DFT results

RPBE//r2SCAN+rVV10 gives the etch step (*N)2(*NH)Si(NH2) + HF(g) + H2O(g) → (*N)(*NH)SiF(NH2) + *NH + H2O(g) (HF breaking the Si-N back bond (to *N), with H2O as the proton's relay) on beta-Si₃N₄ (0001) surface bearing 6.0 NH₂ and 6.0 NH per nm² (1.50 nm² surface cell) (remark: not checked against measurements) a total binding energy of the two co-adsorbed molecules before reaction (negative if bound) of -0.67 eV, a reaction energy at infinite separation of both reactants and products of 1.39 eV, an E_rxn at the best site found, isolated reactants to isolated products of 0.04 eV and a ΔE_rxn (separated reactants → adsorbed products, before desorption) of 1.16 eV.
rev-vdW-DF2//r2SCAN+rVV10 predicts that the etch step (*O)Si(OH)3 + H2O(g) + H2O(g) → *OH + H2O(g) + Si(OH)4(g) (H2O breaking the last Si-O back bond, with a second H2O as the proton's relay; once the site has reacted with 2 H2O) on amorphous SiO₂ surface with 1.4 free OH/nm² (Si center with Si-O distances of 1.62, 1.63, 1.63 and 1.64 Å before reaction, 1.64 Å bond cleaved, 1.45 nm² simulation cell) (remark: not checked against measurements; one patch of a glass that a learned potential made; one site of one small amorphous model; the surface is metastable, as it has a lower form) has a total binding energy of the two coadsorbed reactants relative to the free molecules and surface (negative if bound) of -2.18 eV, an energy of reaction for infinitely separated reactants and products of 0.85 eV, a ΔE_r for the most favorable site identified (isolated reactants → isolated products) of 0.72 eV, a ΔE (separated reactants → adsorbed products) of -0.78 eV and a product desorption energy (total for both gas molecules) of 1.62 eV.